First-principles data

Task: estimate the an optimally tuned hybrid (PBE-based) result for chalcopyrite AlCuS2.
Answer: tuned percentage of short-range HF exchange 26.7 % and Wannier function spread (tuning orbital) 2.81 Å²

Task: estimate the r2SCAN+rVV10 result for HgBaGeS4 (space group Ama2).
Answer: cell volume per atom 26.5 Å^3/atom